Formula & Space group & Method & Theoretical bandgap [eV] \\
\hline
orthorhombic HfMn$_{4}$Ge$_{6}$ & Fmm2 & hybrid DFT (HSE06) & 0.0 \\